Task: estimate the PBEsol result for Cu2MnCl4 (I-4).
Answer: min. optical phonon freq. at Γ (imag. as negative) 28.80 cm^-1

Q: What does PET-OMAD-S+D3(BJ) (machine-learned potential) give for K2Li2HfSe4 (C2/m)?
A: The min. optical phonon freq. at Γ (imag. as negative) is 73.76 cm^-1.

Q: What does MACE-MPA-0 (machine-learned potential) give for ZnSnSe3 (R-3)?
A: The min. optical phonon freq. at Γ (imag. as negative) is 49.93 cm^-1.

Task: estimate the AM05 result for RbLiPtF6 (P312).
Answer: min. optical phonon freq. at Γ (imag. as negative) 59.47 cm^-1

Q: What does PET-OMat-S (machine-learned potential) give for Ir8Fe (I4/mmm)?
A: The min. optical phonon freq. at Γ (imag. as negative) is 111.0 cm^-1.

Task: estimate the SevenNet-0 (machine-learned potential) result for Au3PO4 (I-42m).
Answer: min. optical phonon freq. at Γ (imag. as negative) -114.3 cm^-1

Q: What does PET-OMat-S (machine-learned potential) give for Pd2Si3 (P-4c2)?
A: The min. optical phonon freq. at Γ (imag. as negative) is -60.89 cm^-1.

Q: What does PBEsol give for a freestanding sheet of WS2 (in-plane ε_xx = ε_yy = -1%)?
A: The min. optical phonon freq. at Γ (imag. as negative) is 297.1 cm^-1.